Simulation summary

Al$_4$Co$_5$Cr [#123] / DFT-r2SCAN / imaginary part of the interband dielectric function at 0.5 eV: 45 / imaginary part of the interband dielectric function at 0.75 eV: 36 / imaginary part of the interband dielectric function at 1 eV: 28 / imaginary part of the interband dielectric function at 1.25 eV: 26 / imaginary part of the interband dielectric function at 1.5 eV: 21 / imaginary part of the interband dielectric function at 2 eV: 18
La2In8Al [P4/mmm] / DFT-r2SCAN / imaginary part of the interband dielectric function at 0.5 eV: 118 / imaginary part of the interband dielectric function at 0.75 eV: 71 / imaginary part of the interband dielectric function at 1 eV: 49 / imaginary part of the interband dielectric function at 1.25 eV: 39 / imaginary part of the interband dielectric function at 1.5 eV: 31 / imaginary part of the interband dielectric function at 2 eV: 19